We ran MS2 on orthorhombic IrSi (2.5 GPa) and found that its DOS within ~0.2 eV of E_F is 0.367 states/eV per atom.